Compound  Symmetry  System  Theory  Result
lithium nickel borate (LiNiBO3)  P-6  -  r²SCAN+U  heat of formation -2.13 eV atom⁻¹
Nb2Ta4C5  C2/m  C self-interstitial  r²SCAN  C binding energy (one added atom) 0.12 eV; relaxation volume of one C interstitial 1.7 Å^3; C-induced change in net cell magnetic moment (one atom added) 0.00 μ_B